First-principles data

[r²SCAN] amorphous InGaZnO4 of low density (4.75 g/cm³), In atom (neighbours O at 2.05, 2.15 and 2.18 Å; nearest metal Zn at 2.98 Å; 2.11 Å from the defect) with the most spin in its sphere at an O vacancy holding one H (charge 0; as H on metal; the missing O was bonded to 2 In and 1 Zn; nearest metals In at 2.1 Å, Zn at 2.5 Å, In at 2.5 Å, Zn at 2.6 Å and Zn at 3.7 Å) (remark: a learned potential made the glass; this form is never the stable one in HSE06): local s spin magnetization inside the PAW sphere = 0.233 electrons, p component of the local spin magnetization in the PAW sphere = 0.100 electrons, d-orbital spin population in the atom's PAW sphere = -0.006 electrons
[HSE06 on r2SCAN geometries] amorphous indium-gallium oxide (1:1 In:Ga), In atom (neighbours O at 2.16, 2.20, 2.21, 2.21, 2.24 and 2.34 Å; nearest metal Ga at 3.05 Å; 6.21 Å from the defect) at an O vacancy holding one H (charge 0; as H on metal; the missing O was bonded to 1 In and 2 Ga; nearest metals In at 2.1 Å, Ga at 2.1 Å, Ga at 2.2 Å, Ga at 3.1 Å and In at 3.4 Å) (remark: a learned potential made the glass; this form is never the stable one in HSE06): local s spin magnetization inside the PAW sphere = 0.004 electrons, p component of the local spin magnetization in the PAW sphere = 0.002 electrons, d-orbital spin population in the atom's PAW sphere = 0.001 electrons
[LAK on r2SCAN geometries] amorphous gallium-zinc oxide (1:2 Ga:Zn), Zn atom (neighbours O at 1.88, 1.98 and 2.20 Å; H at 1.94 Å; nearest metal Zn at 2.59 Å; 1.68 Å from the defect) at an O vacancy holding one H (charge 0; as H on metal; the missing O was bonded to 1 Ga and 3 Zn; nearest metals Zn at 1.7 Å, Zn at 2.0 Å, Zn at 2.1 Å, Ga at 2.2 Å and Zn at 3.3 Å) (remark: a learned potential made the glass; this form is never the stable one in HSE06): local s spin magnetization inside the PAW sphere = 0.025 electrons, p component of the local spin magnetization in the PAW sphere = 0.032 electrons, d-orbital spin population in the atom's PAW sphere = 0.018 electrons
[HSE06 on r2SCAN geometries] non-crystalline In–Ga–Zn oxide with [In]:[Ga]:[Zn] = 1:3:6, O atom (neighbours Zn at 1.90 Å (which has 2 O), In at 2.07 Å (5 O), In at 2.13 Å (5 O); 3.03 Å from the defect) at an O vacancy holding one H (charge 0; as H on metal; the missing O was bonded to 1 Ga and 3 Zn; nearest metals Zn at 1.5 Å, Zn at 1.9 Å, Zn at 2.3 Å, Ga at 2.5 Å and In at 3.6 Å) (remark: a learned potential made the glass; it may ionize in a larger cell; this form is never the stable one in HSE06): local s spin magnetization inside the PAW sphere = 0.006 electrons, p component of the local spin magnetization in the PAW sphere = 0.037 electrons
[r²SCAN] non-crystalline In–Ga–Zn oxide with [In]:[Ga]:[Zn] = 1:1:4, O atom (neighbours Zn at 1.90 Å (which has 4 O), Zn at 1.95 Å (4 O), Zn at 1.97 Å (4 O), Zn at 2.10 Å (4 O); 3.32 Å from the defect) at an O vacancy with one H 2.2 Å away (charge 0; as H on metal; the missing O was bonded to 4 Zn; the metals nearest to the vacant site are Zn at 1.5 Å, Zn at 2.3 Å, Zn at 2.9 Å, Zn at 3.1 Å and Zn at 3.2 Å) (remark: a learned potential made the glass; it may ionize in a larger cell; this form is never the stable one in HSE06): local s spin magnetization inside the PAW sphere = 0.005 electrons, p component of the local spin magnetization in the PAW sphere = 0.031 electrons
[HSE06 on r2SCAN geometries] amorphous In-Ga-Zn oxide (In:Ga:Zn = 1:2:1), H atom (neighbours Zn at 1.80 Å (which has 4 O), In at 1.97 Å (5 O), In at 2.34 Å (5 O); nearest O at 2.27 and 2.35 Å) at an O vacancy holding one H (charge 0; as H on metal; the missing O was bonded to 1 In, 2 Ga and 1 Zn; nearest metals Ga at 1.8 Å, In at 1.9 Å, Zn at 2.6 Å, Ga at 2.6 Å and In at 3.6 Å) (remark: a learned potential made the glass; this form is never the stable one in HSE06): local s spin magnetization inside the PAW sphere = 0.026 electrons
[r²SCAN] amorphous gallium-zinc oxide (2:1 Ga:Zn), Ga atom (neighbours O at 1.87, 1.89 and 1.93 Å; nearest metal Ga at 2.98 Å; 3.31 Å from the defect) with the most spin in its sphere at an O vacancy holding one H (charge 0; as H on metal; the missing O was bonded to 2 Ga and 1 Zn; nearest metals Ga at 1.8 Å, Ga at 1.9 Å, Zn at 3.3 Å, Ga at 3.3 Å and Ga at 3.3 Å) (remark: a learned potential made the glass; the structure isn't a minimum in HSE06; it may ionize in a larger cell; this form is never the stable one in HSE06): local s spin magnetization inside the PAW sphere = 0.159 electrons, p component of the local spin magnetization in the PAW sphere = 0.096 electrons, d-orbital spin population in the atom's PAW sphere = 0.004 electrons
[HSE06 on r2SCAN geometries] amorphous In-Ga-Zn oxide (In:Ga:Zn = 2:1:1), In atom (neighbours O at 2.15, 2.15, 2.16, 2.27 and 2.32 Å; nearest metal Ga at 3.07 Å; 2.19 Å from the defect) with the most spin in its sphere at an O vacancy with one H 2.0 Å away (charge 0; as H on metal; the missing O was bonded to 2 In and 2 Zn; the metals nearest to the vacant site are In at 2.1 Å, In at 2.2 Å, Zn at 2.2 Å, Zn at 2.4 Å and Zn at 3.4 Å) (remark: a learned potential made the glass; it may ionize in a larger cell; this form is never the stable one in HSE06): local s spin magnetization inside the PAW sphere = 0.082 electrons, p component of the local spin magnetization in the PAW sphere = 0.036 electrons, d-orbital spin population in the atom's PAW sphere = 0.009 electrons
[LAK on r2SCAN geometries] amorphous indium-gallium oxide (1:5 In:Ga), Ga atom (neighbours O at 1.81, 1.88 and 1.93 Å; nearest metal Ga at 2.79 Å; 1.62 Å from the defect) with the most spin in its sphere at an O vacancy with one H 3.0 Å away (charge 0; as H on metal; the missing O was bonded to 3 Ga; the metals nearest to the vacant site are Ga at 1.6 Å, Ga at 1.8 Å, Ga at 2.2 Å, Ga at 3.5 Å and Ga at 3.5 Å) (remark: a learned potential made the glass; this form is never the stable one in HSE06): local s spin magnetization inside the PAW sphere = 0.107 electrons, p component of the local spin magnetization in the PAW sphere = 0.106 electrons, d-orbital spin population in the atom's PAW sphere = 0.011 electrons
[HSE06 on r2SCAN geometries] non-crystalline In–Ga–Zn oxide with [In]:[Ga]:[Zn] = 1:4:1, O atom (neighbours Ga at 1.84 Å (which has 4 O), Ga at 1.84 Å (3 O), Ga at 1.95 Å (6 O); 2.94 Å from the defect) at an O vacancy with one H 3.7 Å away (charge 0; as H on metal; the missing O was bonded to 3 Ga; the metals nearest to the vacant site are Ga at 1.5 Å, Zn at 2.1 Å, Ga at 2.6 Å, Ga at 3.1 Å and In at 4.0 Å) (remark: a learned potential made the glass; this form is never the stable one in HSE06): local s spin magnetization inside the PAW sphere = 0.006 electrons, p component of the local spin magnetization in the PAW sphere = 0.068 electrons